formula	case	method	remark	theoretical mean energy of the second-lowest minority-spin impurity band in the gap (above the valence band edge) [eV]	theoretical bottom of the second-lowest minority-spin impurity band in the gap (above the valence band edge) [eV]	theoretical top of the second-lowest minority-spin impurity band in the gap (above the valence band edge) [eV]	filling of the second-lowest minority-spin impurity band in the gap [%]	share on Al of the second-lowest minority-spin impurity band in the gap [%]	weight of the second-lowest minority-spin in-gap impurity band on the atoms neighboring Al [%]
4H-SiC (space group P6₃mc) in which Al replaces 2.08% of the C atoms (1.0×10²¹ cm⁻³)	periodic array of neutral dopants, site beside 4 Si (hexagonal), at the undoped r2SCAN lattice, site symmetry 3m, no spin-orbit coupling	TASK on r²SCAN geometries	not checked against measurements; another form is close in energy, and other methods may prefer it; the valence band edge is ill-defined	1.38	1.29	1.45	50	20	31
4H-SiC (P63mc) with Al on 2.78% of the C sites (1.3×10²¹ cm⁻³)	periodic array of neutral dopants, site beside 4 Si (quasi-cubic), at the undoped r2SCAN lattice, site symmetry 3m, no spin-orbit coupling	r²SCAN	not checked against measurements; another form is close in energy, and other methods may prefer it	1.34	1.03	1.96	81	21	31